First-principles data

## amorphous InGaZnO4 of low density (4.75 g/cm³), O atom (bonded to 1 Ga and 3 Zn at 1.86 to 2.05 Å), defect-free, quenched sample 5
LAK on r²SCAN geometries results
remark: such values missed their lab check; a learned potential made the glass
¹⁷O QCC (C_Q): -2.61 MHz

## t-Hf$_{0.5}$Zr$_{0.5}$O$_{2}$:Y (P42/nmc) with 6.25% Y on the cation sublattice and 1.56% charge-compensating V_O on the O sublattice, in-plane cell vectors of the polar phase's (111) plane scaled by +2% biaxial strain, own orientation of lowest energy, one special quasi-random Hf$_{15}$Zr$_{15}$Y$_{2}$O$_{63}$ cell
DFT-PBEsol results
remark: the same calculation in r2SCAN+rVV10 missed its lab check; the tetragonal cell is distorted, and is tetragonal only on average
average clamped static dielectric constant: 37.1
static ε^S$_{33}$ in the film frame, fourfold axis at ~55° to the film normal: 28.0
lowest principal static κ at fixed strain: 21.1
middle principal static relative permittivity at fixed strain: 33.3
largest principal static dielectric constant at fixed strain: 56.9

## thermal ALD of RhSi on Si-terminated MnP-type RhSi(011) (axes b < a < c) from Rh(C2H4)2Cp, then Si2H6, doses: 10 Pa for 2 s then 100 Pa for 10 s, with 5 s purges
a mean-field microkinetic model on r²SCAN+rVV10//rev-vdW-DF2 (worse than guessing on published processes) results
remark: this model missed its lab check; the model has no sink for the precursor's carbon, so any that stays limits growth; no growth of RhSi, with solid SiC favoured; that may be false, as this functional puts deposition too far uphill
net Rh gain per ALD cycle at a substrate temperature of 100 °C: 0.00 atoms/nm²
net Si gain per ALD cycle at a substrate temperature of 100 °C: 0.00 atoms/nm²
net Rh gain per ALD cycle at a substrate temperature of 300 °C: 0.13 atoms/nm²
net Si gain per ALD cycle at a substrate temperature of 300 °C: 0.18 atoms/nm²

## H transfer to the surface (Si$_{3}$H$_{8}$* → SiH$_{3}$SiH$_{2}$SiH$_{2}$* + H*) on the Si-terminated C54-TiSi$_{2}$(111) slab with a preadsorbed Si adlayer of 8.8 atoms nm⁻², lateral cell area: 1.36 nm²
r²SCAN+rVV10//rev-vdW-DF2 results
remark: not checked against measurements
ΔE of reaction with adsorbates at infinite separation: -0.80 eV

## pristine Ru(0001), C atom (bonded to H and 2 C, and to Ru of the surface; one of 2 alike) of intact adsorbed pyridine, surface concentration Γ = 0.99 nm⁻²
r²SCAN ΔSCF on r²SCAN+rVV10 geometries results
remark: its lab check passed, but had no case like this
C 1s XPS peak position on a Fermi-referenced binding-energy scale calibrated with one measured line: 284.24 eV

## Co(CH2CHCH2)(CO)3 adsorbed on Al/Co-terminated CoAl(110)
rev-vdW-DF2 results
shortest C–Co bond length between adsorbate and surface: 2.03 Å
shortest C–Al bond length between adsorbate and surface: 2.27 Å
shortest H–Co bond length between adsorbate and surface: 1.78 Å
longest cobalt-carbon bond length in the adsorbate: 2.14 Å
maximum C–C bond distance in the adsorbate: 1.47 Å
Co-H bond length of the adsorbed species: 1.83 Å

## an adatom of H on free-standing monolayer SnO
r²SCAN+rVV10 results
remark: the carrier is lower when delocalised; an unsure charge correction; such values missed their lab check
(−/2−) thermodynamic transition level above the valence band edge: 4.15 eV
(−/2−) thermodynamic transition level below the conduction band edge: -0.74 eV
vacuum-aligned ε(-1/-2): -1.70 eV

## amorphous In-Ga-Zn-O (In:Ga:Zn = 5:1:6), O atom (bonded to 2 In and 2 Zn; 2.91 Å from the defect) at an O vacancy holding two H (charge 0; as two H on metals; the missing O was bonded to 1 In and 3 Zn; nearest metals Zn at 1.9 Å, Zn at 1.9 Å, In at 2.1 Å, Zn at 2.2 Å and In at 3.6 Å)
DFT-r2SCAN results
remark: not checked against measurements; a learned potential made the glass; with the core hole its sign may differ
initial-state contribution to the O 1s binding energy shift from the average over O atoms in the defect-free film: -0.20 eV
change in the atom's initial-state O 1s binding energy on introducing the defect: 0.06 eV

## the gas-phase reaction SiH2(CH3)2 → Si(CH3)2 + H2
CCSD(T)//PBE0-D3(BJ) results
remark: the same calculation in ωB97M-V missed its lab check on main-group barriers
transition-state enthalpy relative to reactants at 298 K, one step: 276.2 kJ/mol

## CH$_{3}$C(O)CC(CH$_{3}$)O* + O* → CH$_{3}$C(O)CC(CH$_{2}$)O* + OH* step on the (211) surface of Ir
harmonic transition-state theory on r²SCAN+rVV10//rev-vdW-DF2 results
remark: the same calculation in rev-vdW-DF2 missed its lab check on barriers
log10 of the forward rate constant in s⁻¹ at 200 °C, per site at unit coverages: -2.3
log10 of the forward rate constant in s⁻¹ at 300 °C, per site at unit coverages: 0.2
log10 of the forward rate constant in s⁻¹ at 400 °C, per site at unit coverages: 2.0
base-10 logarithm of the per-site reverse rate constant in s⁻¹ at 300 °C and unit coverages: 0.2

## H_i defect in amorphous In-Ga-Zn oxide, cation ratio In:Ga:Zn = 3:1:1, 168-atom model no. 1
HISS results
remark: a learned potential made the glass; not checked against measurements
level depth E$_{C}$ − ε(+1/-1) with each charge at its own most stable site (charge -1 limited to the hydride form): -0.85 eV
energy of the conduction band minimum relative to the (+1/-1) transition level, between each charge state's most favourable site: -0.30 eV

## O-doped Σ11 (113)[1-10] symmetric tilt grain boundary in bcc Mo, solute concentration at the boundary of 1 atom/0.99 nm²
DFT-r2SCAN results
remark: only its sign was checked against measurements
effect of solute on work of separation, per solute atom, Rice-Wang (positive = cohesion-enhancing, negative = embrittling), without solute rearrangement to other surface sites: -1.45 eV
areal change in separation energy caused by the solute, with no solute rearrangement to other sites on the fracture surface: -0.24 J/m²

## flat, uncontaminated (111) face of B20 CoSi with Co as the outermost layer, cut leaving the top layer 0.71 Å over a (Si) layer, smallest surface repeat unit
DFT-r2SCAN results
remark: not checked against measurements; leaves out conduction by topological surface states; a lower electronic state was found but not used
probability of electron reflection into another band: 0.25

## amorphous Ga-Zn mixed oxide with a molar Ga-to-Zn ratio of 5:1, Zn atom (bonded to 4 O; to 5 O without the defect; 3.80 Å from the defect) at an O vacancy (charge 0; the missing O was bonded to 3 Ga; nearest metals Ga at 1.6 Å, Ga at 1.6 Å, Ga at 2.3 Å, Ga at 3.3 Å and Ga at 3.7 Å)
DFT-r2SCAN results
remark: such values missed their lab check; a learned potential made the glass; the sign means little, as η is near 1
⁶⁷Zn NQCC (C_Q): 27.9 MHz
EFG asymmetry parameter η: 0.94

## monoclinic ZrHfO$_{4}$ in Pc, Al$_\text{Zr}$, polar orthorhombic phase, Hf and Zr in alternate (001) planes, charge +1, spin 1, about C1 symmetry, nucleus: O with 2 Hf at 2.02 to 2.21 Å and 1 Zr at 2.15 Å, 2.65 Å from the atom with the most spin
r²SCAN on HSE06 geometries results
remark: a lower, rearranged state exists; in a test radical the isotropic part was over 25% off the all-electron value
Fermi contact hyperfine coupling a$_{iso}$ of ¹⁷O: -6.57 MHz
anisotropic part b of the ¹⁷O hyperfine interaction (A∥ = a$_{iso}$ + 2b): -6.44 MHz

## gaseous Nb(O)H3, name: trihydridooxoniobium
binary-encounter-Bethe (BEB) theory on Hartree-Fock orbitals with an ωB97M-V threshold results
remark: not checked against measurements; Hartree-Fock's electronic state may differ from DFT's
k$_{iz}$ (Maxwellian, T$_{e}$ = 2 eV): 1.2e-16 m³/s
k$_{iz}$ (Maxwellian, T$_{e}$ = 3 eV): 1.2e-15 m³/s
k$_{iz}$ (Maxwellian, T$_{e}$ = 5 eV): 9e-15 m³/s
k$_{iz}$ (Maxwellian, T$_{e}$ = 10 eV): 4.9e-14 m³/s

## a 2-atom Ta cluster on Si(111), with one CH3 on each top Si atom, lowest form found, unreacted with the surface
r²SCAN+rVV10 results
remark: this method missed its lab check; rests on an intact structure that is metastable against reacting with the surface; a lower structure may have been missed
formation energy per atom relative to the bulk metal: 5.83 eV
per-atom atomization energy of the supported cluster, to free atoms and the bare surface: 2.48 eV

## monoclinic HfO$_{2}$, B$_\text{O}$, 4e site, 3×Hf + 1×O coordination, d$_{avg}$ = 2.19 Å, μ$_{i}$ = μ$_{i}$(pure element)
r²SCAN with HSE06 band edges results
remark: an unsure finite-size correction; not checked against measurements
energy of defect formation with the Fermi level at the gap centre: 6.12 eV
most stable charge state with the Fermi level at midgap: 5 e

## gas-phase dissociative electron attachment e⁻ + TaCl2(OMe) → TaCl2 + OCH3⁻
CCSD(T)//ωB97X-D3(BJ) results
remark: not checked against measurements; a ground state's spin is unsure
0 K thermochemical threshold energy: 3.59 eV

## the Σ9 (221)[1-10] symmetric tilt grain boundary in fcc Ag
PBEsol + Landauer transport results
remark: the same calculation in r2SCAN missed its lab check
RA product: 0.265 fΩ m²
average electron reflection coefficient: 18.9 %
area-normalized Landauer conductance: 0.7123 ×10¹⁵ S/m²

## CH$_{2}$CN adsorbed on the Cu (111) facet
rev-vdW-DF2 results
shortest C–Cu bond length between adsorbate and surface: 2.11 Å
shortest N–Cu bond length between adsorbate and surface: 2.04 Å
C-H bond length of the adsorbed species: 1.09 Å
C–C bond length in the adsorbate: 1.40 Å
C-N bond length of the adsorbed species: 1.19 Å

## CH$_{2}$C⁻ + N dissociation channel of isolated CH$_{2}$CN⁻, parent molecule: cyanomethyl radical
ωB97M-V//ωB97X-D3(BJ) results
remark: not checked against measurements
fragmentation energy at 0 K: 7.50 eV

## amorphous Si$_{3}$N$_{4}$ with surface densities of 4.3 NH$_{2}$ and 4.3 NH per nm², reaction C6H5S* + H* → PhSH at a full inhibitor layer of benzenethiol (bound by PhSH + NH2* → C6H5S* + NH3; 3.4 per nm²), slab cell with a surface area of 1.16 nm²
transition-state theory on rev-vdW-DF2//r²SCAN+rVV10 results
remark: r2SCAN+rVV10 missed its lab check on layers' densities and losses; from a constrained structure, not a true saddle; its edge-sharing tetrahedra may be unusually reactive; one patch of a glass that a learned potential made; the slab has a lower form; with estimated vibrations
Arrhenius parameter E$_{a}$ for the forward rate constant at 250 °C: 2.72 eV
log10 of the forward rate constant in s⁻¹ at 250 °C: -12.7
log10 of the back-reaction rate constant in s⁻¹ at 250 °C: 11.5

## aqueous cleavage of the Ge-H bond of GeH(GeH3)2-H (a cluster model of germanium) by HF with H3O⁺, with 3 extra waters treated explicitly, 1 mol L⁻¹ preassembled etchant, direct pathway involving no adduct
ωB97M-V/C-PCM//B3LYP-D4 results
remark: this method missed its lab check; the change with temperature is unreliable; ωB97M-V's barriers for Ge and SiGe are far above those from measured etch rates
per-bond log10 TST rate (rate in s⁻¹) for 1 M preassociated etchant at T = 80 °C: -10.6